Ba<sub>3</sub>PdSb<sub>2</sub> in Pnma, 121Sb Mössbauer spectrum / r2SCAN+rVV10 / average isomer shift relative to InSb: 1.20 mm/s
Li<sub>2</sub>ScNpTe<sub>4</sub> in P2/m / HSE / calculated min. direct gap: 0.88 eV
RhPt<sub>7</sub> in Fm-3m / r²SCAN / number of electrons in occupied 4d states per Rh atom: 8.2 / Rh 4d-band center vs. E<sub>F</sub> (occupied states): -2.54 eV / number of electrons in occupied 5d states per Pt atom: 8.9 / Pt 5d-band center vs. E<sub>F</sub> (occupied states): -3.52 eV
K<sub>2</sub>TeF<sub>6</sub> in P31c / r²SCAN / number of electrons in occupied 3p states per K atom: 6.0 / centroid of the occupied K 3p PDOS (E<sub>VBM</sub> = 0): -10.69 eV / number of electrons in occupied 5s states per Te atom: 1.6 / centroid of the occupied Te 5s PDOS (E<sub>VBM</sub> = 0): -7.98 eV / number of electrons in occupied 5p states per Te atom: 1.5 / centroid of the occupied Te 5p PDOS (E<sub>VBM</sub> = 0): -5.17 eV